3C-CSi [F4̄3m, #216], substitutional vanadium on the silicon site by r2SCAN with HSE06 band edges (remark: further charges may be stable) → unpaired electron number in the q = +1 state 0.00, unpaired electron number in the q = 0 state 1
Y3GaC [Pm-3m], (210) surface, ending in Y2C over YGa by r2SCAN → workfunction 2.83 eV
tetragonal Ba₂HfO₄ [I4/mmm, #139], barium vacancy defect (VBa) by r2SCAN with HSE06 band edges → unpaired electron number in the q = -1 state 1, unpaired electron number in the q = -2 state 0.00
rhombohedral ordered Ga₀.₅Al₀.₅Sb [R3m, #160], substitutional silicon on the gallium site (SiGa), growth conditions most conducive to defect formation by r2SCAN+rVV10 with HSE06 band edges → formation energy at the VBM for charge state +1 0.23 eV, formation energy at the VBM for charge state 0 1.27 eV, formation energy at the VBM for charge state -1 2.81 eV
monoclinic FInSe [C2/m, #12], (100)-oriented surface, Se-terminated, with F beneath, from the bulk band edges by r2SCAN+rVV10 → VBM depth below vacuum 6.20 eV
cubic perovskite O₃SiSr, substitutional fluorine on the oxygen site (FO) by r2SCAN with HSE06 band edges (remark: further charges may be stable) → unpaired electron number in the q = +1 state 0.00, unpaired electron number in the q = 0 state 1
tetragonal Ag₂Ge₂Pr [I4/mmm, #139], interchange of one Ag atom and one Ge atom, charge: 0 by r2SCAN → formation energy of a close antisite pair 1.30 eV
cristobalite-type AsBO₄ [I4̄, #82], arsenic self-interstitial (Asᵢ) by r2SCAN with HSE06 band edges → acceptor ionization energy (1-/0) 4.54 eV, charge-state transition level (1-/0) under the CBM 2.32 eV